rock salt TiC in Fm-3m, No. 225, -0.75% uniaxial strain parallel to [001] | DFT-PBEsol | ρλ figure of merit for c-axis transport: 24.52 10⁻¹⁶ Ω m² | E_strain: 0.870 meV atom⁻¹ | longitudinal stress in uniaxial tension (+) or compression (−): -3.897 GPa | average electron speed at the Fermi level: 5.613 10⁵ m/s
ScPt3Al2 in P4/mmm | DFT-PBEsol | ρλ figure of merit for c-axis transport: 19.37 10⁻¹⁶ Ω m²
Ag1 Mg1 Zr4 in P4/mmm, No. 123, in the MgZr4Cu lattice | DFT-PBEsol | ρλ figure of merit for c-axis transport: 20.00 10⁻¹⁶ Ω m²
Lu1 Si2 Sr1 Zn2 in P-3m1, No. 164, in the SrLaZn2Si2 lattice | DFT-PBEsol | ρλ figure of merit for c-axis transport: 63.93 10⁻¹⁶ Ω m²
Mo1 Ni1 Sn1 in P6_3/mmc, No. 194 | DFT-r2SCAN (remark: doubtful: a missing or small moment may come from starting with too little spin, or none) | ρλ figure of merit for c-axis transport: 9.617 10⁻¹⁶ Ω m²
Y3N2 in R-3m | DFT-r2SCAN | ρλ figure of merit for c-axis transport: 92.37 10⁻¹⁶ Ω m²
Ag1 Pd1 in P4/mmm, No. 123, 3/3 superlattice | DFT-PBEsol | ρλ figure of merit for c-axis transport: 15.12 10⁻¹⁶ Ω m²
Al1 Nb1 Ti1 in P6_3/mmc, No. 194 | DFT-r2SCAN | ρλ figure of merit for c-axis transport: 14.44 10⁻¹⁶ Ω m²
Al2 Ga1 N2 Sb1 in I-4m2, No. 119 | DFT-PBEsol | ρλ figure of merit for c-axis transport: 21.81 10⁻¹⁶ Ω m²
Zn4Si in I-42m | SOGGA | ρλ figure of merit for c-axis transport: 10.81 10⁻¹⁶ Ω m²
BaLuCu2Ge2 in P-3m1 | DFT-r2SCAN | ρλ figure of merit for c-axis transport: 30.18 10⁻¹⁶ Ω m²
AlB2-type TiB2 | DFT-PBEsol | ρλ figure of merit for c-axis transport: 26.98 10⁻¹⁶ Ω m²
Al2 Cd1 Zn2 in I4/mmm, No. 139, in the Zn2InAl2 lattice | DFT-r2SCAN | ρλ figure of merit for c-axis transport: 9.218 10⁻¹⁶ Ω m²
Cu2 Ge1 P1 Sr1 in I4mm, No. 107 | DFT-r2SCAN | ρλ figure of merit for c-axis transport: 22.39 10⁻¹⁶ Ω m²
GaAlNAs in P3m1, at 3 GPa | DFT-r2SCAN (remark: doubtful) | ρλ figure of merit for c-axis transport: 102.4 10⁻¹⁶ Ω m²
Ge2 Mo1 Ti3 in P-3m1, No. 164 | DFT-r2SCAN | ρλ figure of merit for c-axis transport: 9.753 10⁻¹⁶ Ω m²
RuPd2NiGe2 in P-4m2 | DFT-r2SCAN | ρλ figure of merit for c-axis transport: 16.21 10⁻¹⁶ Ω m²
N1 Nb2 in P6_3/mmc, No. 194, in the Mo2N lattice | DFT-r2SCAN | ρλ figure of merit for c-axis transport: 25.97 10⁻¹⁶ Ω m²
Cu1 In1 Y2 in P4/mmm, No. 123 | DFT-r2SCAN | ρλ figure of merit for c-axis transport: 17.20 10⁻¹⁶ Ω m²
AlB2-type HfB2 in P6/mmm, No. 191 | DFT-r2SCAN | ρλ figure of merit for c-axis transport: 23.19 10⁻¹⁶ Ω m²
In2 Mg1 in I4/mcm, No. 140 | DFT-r2SCAN | ρλ figure of merit for c-axis transport: 8.912 10⁻¹⁶ Ω m²
Ag1 Zr5 in P4/mmm, No. 123 | DFT-r2SCAN | ρλ figure of merit for c-axis transport: 26.02 10⁻¹⁶ Ω m²
YZrB4 in P6/mmm, 1 + 1 superlattice | DFT-r2SCAN | ρλ figure of merit for c-axis transport: 15.52 10⁻¹⁶ Ω m²
Ag1 Cd1 Sn2 Sr1 in I-4m2, No. 119 | DFT-PBEsol | ρλ figure of merit for c-axis transport: 29.09 10⁻¹⁶ Ω m²